non-crystalline InGaZnO4, Zn atom (bonded to 4 O; 2.94 Å from the defect) at interstitial H (charge -1; as a hydroxyl; nearest metals Zn at 2.3 Å, Ga at 2.3 Å, Ga at 2.5 Å, Ga at 2.6 Å and Zn at 2.9 Å) by DFT (r2SCAN) (remark: such values missed their lab check; a learned potential made the glass; it may ionize in a larger cell; metals trap two of the electrons, and in HSE06 such forms are almost never as stable as charge +1) -> ⁶⁷Zn NQCC (C_Q) 14.5 MHz, electric-field-gradient (EFG) asymmetry η 0.85